Simulation summary

When a CaAg<sub>3</sub>In(100) slab (I4mm, No. 107) (8.2 Å thick) is calculated with rev-vdW-DF2 (remark: doubtful), the N(E) within ~0.2 eV of E<sub>F</sub> is 0.529 states/eV per atom. When Sr<sub>2</sub>Ag<sub>4</sub>ZnSn<sub>3</sub> (P-4m2, No. 115) is calculated with r2SCAN, the N(E) within ~0.4 eV of E<sub>F</sub> is 0.427 states/eV per atom.